Computed values

crystal	system	functional	average bond distance r(Re–F) [angstrom]	average rhenium–oxo bond length [angstrom]	average rhenium–water bond length [angstrom]	n_HB donated to outer-shell waters	number of H-bonds accepted by the solute from the outer waters
aqueous [ReO2F3(H2O)]	octahedral, singlet	B3LYP-D4/C-PCM with 12 explicit outer waters	1.917	1.696	2.094	2	1